Simulation summary

| Formula | Symmetry | Method | K_0 [GPa] |
|---|---|---|---|
| BiSbO4 | P-1, no. 2 | r²SCAN | 131 |
| NdNiSi2 | Cmcm | r²SCAN | 123 |
| Ta7HgTeSe | P4/nmm, no. 129 | r2SCAN+rVV10 | 74 |
| AlGeTe | P-3m1 | r2SCAN+rVV10 | 32 |
| Ta10Te5Se14 | R3, no. 146 | r2SCAN+rVV10 | 53 |
| K2CdH4 (potassium cadmium hydride) | Pnma, no. 62 | r²SCAN | 17 |
| CrB-type ScSi | - | r²SCAN | 107 |
| In3Te2Se | I4/mmm, no. 139 | r2SCAN+rVV10 | 51 |